{"formula": "an isolated pair of neutral Hf and Os atoms", "case": "lowest electronic state found, spin-unrestricted", "xc": "scalar-relativistic r2SCAN", "net number of unpaired spins at a separation of 0.45 Å": 0.00, "net number of unpaired spins at a separation of 0.5 Å": 2, "net number of unpaired spins at a separation of 0.6 Å": 2, "net number of unpaired spins at a separation of 0.7 Å": 2, "net number of unpaired spins at a separation of 0.8 Å": 2, "net number of unpaired spins at a separation of 1.6 Å": 0.00}
{"formula": "free pair of neutral hafnium and gold atoms", "case": "lowest-lying state found, unrestricted orbitals", "xc": "scalar-relativistic MP2", "remark": "unlike r2SCAN's", "net number of unpaired spins at a separation of 0.45 Å": 1}
{"formula": "free pair of neutral helium and zinc atoms", "case": "lowest-lying state found, unrestricted orbitals", "xc": "scalar-relativistic CCSD(T)", "remark": "unlike r2SCAN's", "net number of unpaired spins at a separation of 0.4 Å": 0.00, "net number of unpaired spins at a separation of 0.45 Å": 0.00, "net number of unpaired spins at a separation of 0.5 Å": 0.00}
{"formula": "free pair of neutral germanium and osmium atoms", "case": "lowest-lying state found, unrestricted orbitals", "xc": "scalar-relativistic Hartree-Fock", "remark": "unlike r2SCAN's", "net number of unpaired spins at a separation of 1.2 Å": 2, "net number of unpaired spins at a separation of 1.3 Å": 2}
{"formula": "free pair of neutral helium and neon atoms", "case": "lowest-lying state found, unrestricted orbitals", "xc": "scalar-relativistic r2SCAN", "net number of unpaired spins at a separation of 0.05 Å": 0.00, "net number of unpaired spins at a separation of 0.07 Å": 0.00, "net number of unpaired spins at a separation of 0.1 Å": 0.00, "net number of unpaired spins at a separation of 0.125 Å": 0.00, "net number of unpaired spins at a separation of 0.15 Å": 0.00, "net number of unpaired spins at a separation of 0.2 Å": 0.00}
{"formula": "free pair of neutral selenium and lead atoms", "case": "lowest-lying state found, unrestricted orbitals", "xc": "scalar-relativistic r2SCAN", "net number of unpaired spins at a separation of 0.35 Å": 0.00, "net number of unpaired spins at a separation of 0.4 Å": 2, "net number of unpaired spins at a separation of 0.45 Å": 2, "net number of unpaired spins at a separation of 0.6 Å": 2, "net number of unpaired spins at a separation of 0.7 Å": 0.00, "net number of unpaired spins at a separation of 0.8 Å": 0.00}
{"formula": "free pair of neutral argon and chromium atoms", "case": "lowest-lying state found, unrestricted orbitals", "xc": "scalar-relativistic CCSD(T)", "remark": "unlike r2SCAN's", "net number of unpaired spins at a separation of 0.7 Å": 0.00, "net number of unpaired spins at a separation of 1.8 Å": 4}
{"formula": "an isolated pair of neutral K and Cu atoms", "case": "lowest electronic state found, spin-unrestricted", "xc": "scalar-relativistic ωB97M-V", "remark": "unlike r2SCAN's", "net number of unpaired spins at a separation of 0.6 Å": 0.00}
{"formula": "free pair of neutral iron and barium atoms", "case": "lowest-lying state found, unrestricted orbitals", "xc": "scalar-relativistic ωB97M-V", "remark": "unlike r2SCAN's", "net number of unpaired spins at a separation of 0.4 Å": 2, "net number of unpaired spins at a separation of 0.5 Å": 2}
{"formula": "free pair of neutral molybdenum and ruthenium atoms", "case": "lowest-lying state found, unrestricted orbitals", "xc": "scalar-relativistic PBE0", "remark": "unlike r2SCAN's", "net number of unpaired spins at a separation of 0.45 Å": 2, "net number of unpaired spins at a separation of 0.5 Å": 2, "net number of unpaired spins at a separation of 1.1 Å": 2}
{"formula": "free pair of neutral hydrogen and rhenium atoms", "case": "lowest-lying state found, unrestricted orbitals", "xc": "scalar-relativistic r2SCAN", "net number of unpaired spins at a separation of 0.3 Å": 4, "net number of unpaired spins at a separation of 0.35 Å": 4, "net number of unpaired spins at a separation of 0.4 Å": 4, "net number of unpaired spins at a separation of 0.45 Å": 4, "net number of unpaired spins at a separation of 0.5 Å": 4, "net number of unpaired spins at a separation of 0.6 Å": 4}
{"formula": "free pair of neutral gallium and platinum atoms", "case": "lowest-lying state found, unrestricted orbitals", "xc": "scalar-relativistic r2SCAN", "net number of unpaired spins at a separation of 0.35 Å": 3, "net number of unpaired spins at a separation of 0.4 Å": 3, "net number of unpaired spins at a separation of 0.45 Å": 3, "net number of unpaired spins at a separation of 0.5 Å": 1, "net number of unpaired spins at a separation of 0.6 Å": 1, "net number of unpaired spins at a separation of 0.7 Å": 1}
{"formula": "free pair of neutral magnesium and krypton atoms", "case": "lowest-lying state found, unrestricted orbitals", "xc": "scalar-relativistic MP2", "remark": "unlike r2SCAN's", "net number of unpaired spins at a separation of 0.7 Å": 0.00}
{"formula": "free pair of neutral chromium and thallium atoms", "case": "lowest-lying state found, unrestricted orbitals", "xc": "scalar-relativistic Hartree-Fock", "remark": "unlike r2SCAN's", "net number of unpaired spins at a separation of 1.4 Å": 7, "net number of unpaired spins at a separation of 1.5 Å": 7, "net number of unpaired spins at a separation of 1.6 Å": 7, "net number of unpaired spins at a separation of 1.8 Å": 7, "net number of unpaired spins at a separation of 2 Å": 7, "net number of unpaired spins at a separation of 2.2 Å": 7}
{"formula": "free pair of neutral vanadium and rhodium atoms", "case": "lowest-lying state found, unrestricted orbitals", "xc": "scalar-relativistic r2SCAN", "net number of unpaired spins at a separation of 1.2 Å": 2, "net number of unpaired spins at a separation of 1.3 Å": 2, "net number of unpaired spins at a separation of 1.4 Å": 2, "net number of unpaired spins at a separation of 1.5 Å": 2, "net number of unpaired spins at a separation of 1.6 Å": 2}
{"formula": "free pair of neutral arsenic and hafnium atoms", "case": "lowest-lying state found, unrestricted orbitals", "xc": "scalar-relativistic MP2", "remark": "unlike r2SCAN's", "net number of unpaired spins at a separation of 0.9 Å": 1}
{"formula": "free pair of neutral chlorine and mercury atoms", "case": "lowest-lying state found, unrestricted orbitals", "xc": "scalar-relativistic r2SCAN", "net number of unpaired spins at a separation of 2.2 Å": 1}
{"formula": "free pair of neutral silver and cadmium atoms", "case": "lowest-lying state found, unrestricted orbitals", "xc": "scalar-relativistic CCSD(T)", "remark": "unlike r2SCAN's", "net number of unpaired spins at a separation of 0.9 Å": 1}
{"formula": "an isolated pair of neutral Tc and Bi atoms", "case": "lowest electronic state found, spin-unrestricted", "xc": "scalar-relativistic Hartree-Fock", "remark": "unlike r2SCAN's", "net number of unpaired spins at a separation of 2 Å": 4}
{"formula": "free pair of neutral neon and cobalt atoms", "case": "lowest-lying state found, unrestricted orbitals", "xc": "scalar-relativistic CCSD(T)", "remark": "unlike r2SCAN's", "net number of unpaired spins at a separation of 1.5 Å": 1}
{"formula": "free pair of neutral copper and rhenium atoms", "case": "lowest-lying state found, unrestricted orbitals", "xc": "scalar-relativistic LDA", "remark": "unlike r2SCAN's", "net number of unpaired spins at a separation of 1.2 Å": 2, "net number of unpaired spins at a separation of 1.3 Å": 2, "net number of unpaired spins at a separation of 1.8 Å": 4, "net number of unpaired spins at a separation of 2 Å": 4}
{"formula": "free pair of neutral manganese and bismuth atoms", "case": "lowest-lying state found, unrestricted orbitals", "xc": "scalar-relativistic CCSD(T)", "remark": "less sure, as one determinant describes the pair poorly; unlike r2SCAN's", "net number of unpaired spins at a separation of 1.3 Å": 0.00}
{"formula": "free pair of neutral sodium and magnesium atoms", "case": "lowest-lying state found, unrestricted orbitals", "xc": "scalar-relativistic Hartree-Fock", "remark": "unlike r2SCAN's", "net number of unpaired spins at a separation of 0.125 Å": 3}
{"formula": "an isolated pair of neutral Rh and Xe atoms", "case": "lowest electronic state found, spin-unrestricted", "xc": "scalar-relativistic Hartree-Fock", "remark": "unlike r2SCAN's", "net number of unpaired spins at a separation of 0.35 Å": 3, "net number of unpaired spins at a separation of 0.4 Å": 3, "net number of unpaired spins at a separation of 0.45 Å": 3, "net number of unpaired spins at a separation of 2.4 Å": 3, "net number of unpaired spins at a separation of 2.6 Å": 3}